Simulation summary

| Formula | Symmetry | Functional | Averaged W self-IFC [N/m] | Averaged Mo self-IFC [N/m] | Averaged Te self-IFC [N/m] | Averaged Se self-IFC [N/m] |
|---|---|---|---|---|---|---|
| Mo1 Se2 Te2 W1 | P3m1, No. 156 | r2SCAN+rVV10 | 316 | 301 | 182 | 180 |